Mo2N3W [#36], at 10 GPa / DFT-r2SCAN / d_max from N to its first coordination shell 2.178 Å / volumetric strain -2.492 %
Cu2GaO8Sc3 [#166], +3% biaxial strain in the (11-20) plane, other dimensions held / DFT-PBE (remark: doubtful) / density of states N(E) averaged over approximately E_F ± 0.4 eV 0.496 states/eV per atom / spin polarization around the Fermi energy -75.35 % / strain energy per atom 18.47 meV atom⁻¹
C2N2Ta3W [#8], -1.2% biaxial strain in the (100) plane / DFT-PBEsol / density of states N(E) averaged over approximately E_F ± 0.2 eV 0.355 states/eV per atom / strain energy per atom 8.018 meV atom⁻¹ / average in-plane stress (tensile positive) -10.42 GPa
tetragonal calcium titanate, -1% uniaxial strain along [110] / DFT-PBEsol (remark: doubtful) / m_e* 0.74 m_e
GeO4Ti [#186], on the lattice of TiSnO4 / DFT-PBEsol / average nearest-neighbor distance ⟨d_NN⟩ 1.844 Å / average distance from the Ge site to its 4 nearest neighbors 1.835 Å
AgCuGa2O4 [P-6m2] / DFT-PBEsol / theoretical E_g 0.38 eV
AlGa2InN6Y2 [#1], +1.6% biaxial strain in the (001) plane, other dimensions held / DFT-r2SCAN / directionally averaged hole effective mass (harmonic mean) 1.559 m_e
K3OS2 [#143], -0.8% biaxial strain in the (0001) plane / DFT-PBE / lattice parameter a 8.189 Å / c 5.568 Å / mass density 2.028 g/cc / average nearest-neighbor distance ⟨d_NN⟩ 2.295 Å / minimum first-shell coordination distance d_min of K 2.689 Å / d_max from K to its first coordination shell 2.790 Å
cubic SrVO3 [Pm-3m], spins ferromagnetic / DFT-r2SCAN (remark: doubtful) / total magnetic moment per atom 0.20 μ_B/atom
AgPtRu2 [#156], +3% biaxial strain in the (0001) plane, other dimensions held / PET-MAD-S 1.6 (machine-learned potential) / strain energy per atom 43.22 meV atom⁻¹ / average in-plane stress (tensile positive) 14.26 GPa
Al2LaO6Sc [#164] / DFT-PBE / V/N 12.1 Å³ per atom
AlB3N4 [#160] / DFT-PBE / lattice parameter a 2.711 Å / c 26.73 Å / mass density 3.379 g/cc / average nearest-neighbor distance ⟨d_NN⟩ 1.583 Å / minimum first-shell coordination distance d_min of B 1.529 Å / d_max from B to its first coordination shell 1.654 Å